{"formula": "Al2 As4 Hg1 Si1(1 1 0)", "sg": "Pmn21, #31", "xc": "r²SCAN", "surface energy per unit area [J/m²]": 0.55}
{"formula": "As1 Ru1 Ti1", "sg": "P-62m, #189", "xc": "r2SCAN+rVV10", "bulk modulus [GPa]": 213}
{"formula": "Be1 P2 Si1", "sg": "Pna21, #33", "xc": "r²SCAN", "E_form [eV/atom]": -0.45}
{"formula": "P12 Sn1 Zn16", "sg": "C2/c, #15", "case": "temperature: 300", "xc": "Boltzmann equation in PET-MAD, on a structure that the potential relaxed and DFT didn't", "κph at room temperature along the most thermally conductive direction, from the BTE using a machine learning potential (MLP) [W/(m K)]": 0.94, "lattice thermal conductivity along the least conductive direction at room temperature (BTE, machine-learned potential) [W/(m K)]": 0.59, "max-to-min anisotropy ratio of the phonon thermal conductivity at room temperature from BTE calculations with a machine-learned force field": 1.58, "MLIP-predicted mean relative line width of the phonon modes at room temperature from the Peierls-Boltzmann equation [%]": 5.28, "proportion of lattice thermal conductivity due to interband phonon tunnelling at room temperature (Boltzmann transport, machine-learned interatomic potential) [%]": 53.17, "four-phonon scattering fraction for heat-carrying phonons at room temperature (BTE, MLIP) [%]": 19.1}
{"formula": "Au1 K1 Na1 Sb1", "sg": "Pmmn, #59", "xc": "r2SCAN+rVV10", "theoretical Kane parameter Ep for the transition across the lowest direct bandgap [eV]": 0.02}
{"formula": "BiTe2", "sg": "P-3m1", "xc": "G₀W₀@r2SCAN", "τe at 2 eV (G₀W₀) [fs]": 11.5, "G0W0 electron inelastic scattering length at 2 eV [nm]": 11.6, "G0W0 electron inelastic scattering length at 5 eV [nm]": 2.9, "G0W0 quasiparticle lifetime of holes 2 eV below the Fermi level [fs]": 4.1, "hole λ_inel (2 eV, G₀W₀) [nm]": 4.5}
{"formula": "Ni8Pt", "sg": "Immm", "xc": "r²SCAN", "volume per atom [Å³ per atom]": 11.2}
{"formula": "O4 Ru1 V1", "sg": "Cmmm, #65", "xc": "r²SCAN", "crystal density [g/cc]": 5.90, "energy above the convex hull of competing phases [meV per atom]": 35, "atomisation energy per atom [eV/atom]": 5.60, "density of states at the Fermi energy [per eV per atom]": 0.45}
{"formula": "Cu1 In5 Te8", "sg": "I-4m2, #119", "case": "temperature: 300", "xc": "r2SCAN+rVV10", "phonon thermal conductivity along the c axis at room temperature from r2SCAN Boltzmann transport calculations [W/(m K)]": 3.01}
{"formula": "C6 Li1", "sg": "R-3m, #166", "xc": "r²SCAN", "crystal density [g/cc]": 2.22, "energy above the convex hull of competing phases [meV per atom]": 5, "atomisation energy per atom [eV/atom]": 6.78, "density of states at the Fermi energy [per eV per atom]": 0.15}
{"formula": "B2 LuIr", "xc": "r2SCAN, from the Fermi surface", "average unscreened plasma frequency [eV]": 3.96}
{"formula": "Ga1 In3 O8 Zn2", "sg": "R-3m, #166", "case": "temperature: 300, bands: hse06, carriers: electrons, doping: 19", "xc": "r2SCAN's bands fitted to HSE06's (with spin-orbit coupling)", "HSE06 band gap of the underlying bands, including spin–orbit coupling [eV]": 3.13}